DFT results

compound; symmetry; method; remark; net magnetization [μB per atom]
Cu2NiF6; P21/c, no. 14; r2SCANh; -; 0.00
ZnMnFe2S4; I-42m, no. 121; r²SCAN; the magnetic order is undecided; 0.00
TiIrP; P-62m, no. 189; r²SCAN; -; 0.00
RbPaF6; Cmme, no. 67; r²SCAN; -; 0.00
NiAsSe; P213; GGA-PBE; -; 0.00
LuZr5CdIn; P4/mmm, no. 123; r2SCAN+rVV10; the magnetic order is undecided; 0.06
AgAu3Se2; R-3m, no. 166; HSE; -; 0.00
Mo5O14Cl2; Cm, no. 8; r2SCAN+rVV10; -; 0.00
Ce2AuN2Br; P21/m, no. 11; r²SCAN; -; 0.00
CoVO3; P-1, no. 2; r²SCAN; -; 0.00
RbSbO2; C2/c, no. 15; HSE; -; 0.00
ilmenite MgTiO3; -; r2SCAN+rVV10; -; 0.00
WFeB; P-62m, no. 189; GGA-PBE; -; 0.00
Ta3Ir5; Cmmm, no. 65; GGA-PBE; -; 0.00
ThSnI6; P-31c; r²SCAN; -; 0.00
LiNdSb2; P4/nmm, no. 129; GGA-PBE; 4f moments left out; 0.00